Computed values

compound & symmetry & system & theory & remark & structural energy difference relative to the R3m form [meV per atom] \\
\hline
rhombohedral silver bismuth telluride AgBiTe$_{2}$ & R$\bar{3}$m & input structure in space group R$\bar{3}$m & LDA & doubtful: it includes the strain energy of another functional's geometry & -202.1 \\